Task: estimate the DFT-PBEsol result for In2PAs in P3m1.
Answer: single-crystal elastic constant C44 23.01 GPa, polycrystalline Poisson's ratio ν (Hill average) 0.295, calculated Vickers hardness (empirical relation) 4.261 GPa, longitudinal sound velocity vl (polycrystalline) 4.319 km s⁻¹, polycrystalline transverse sound velocity 2.329 km s⁻¹ and ΘD (elastic) 258.7 K